With rev-vdW-DF2, we obtain for an ordered monolayer of the phosphonic acid C8H19O3P (R-PO(OH)2 → RPO3H* + ½ H2, R = octyl) on bare W(110) substrate (4.04 molecules per nm², 2 per cell) a number of gauche bonds in the tails of 0 per cell, a mean number of bonds to the surface of 3 per molecule and a mean bond length from the molecule's O to the surface's W of 2.29 Å. Calculations on gaseous PMe3⁺ (doublet, cation of: trimethylphosphine) with ωB97X-D3(BJ) yield a Hirshfeld charge on the P atom of 0.48 e, a Hirshfeld charge on each methyl ligand of 0.17 e, a Hirshfeld spin population on the P atom of 0.72 and a Hirshfeld spin population on each methyl ligand of 0.09. Calculations on gaseous TaEt2 with PBE0-D3(BJ) yield a Ta-C distance (centre to ligand) of 2.020 Å, an intrinsic atomic orbital charge on the central Ta of 0.50 e and a Bader charge on the central Ta of 1.01 e. Calculations on a top Zr atom (originally bonded to 6 F) carrying 3 OiPr (the surface has 3 F fewer) on β-ZrF4(100) (1.54 nm² cell) with r²SCAN+rVV10 (remark: a state may be metastable) yield a Bader charge of the Zr atom of 2.72 e, a total Bader charge of the ligands of -1.67 e, an outward displacement of the Zr atom of 0.19 Å, a length of the Zr atom's shortest bond to the surface of 2.21 Å and a number of the Zr atom's remaining bonds to the surface of 4.